CoBa4S5 (P4/mmm, no. 123) / r2SCAN / largest atomic magnetic moment 1.11 μB / magnetisation μ0M 0.00 T